Task: estimate the PBEsol on HSE06 geometries result for Cr replacing Al in 2H-AlN (charge +1, spin 1, about C3v symmetry, nucleus: Al with 4 N at 1.88 to 1.92 Å, 4.95 Å from the atom with the most spin).
Answer: e²qQ/h of ²⁷Al 3.45 MHz and atomic spin population (Voronoi partitioning) 0.000 electrons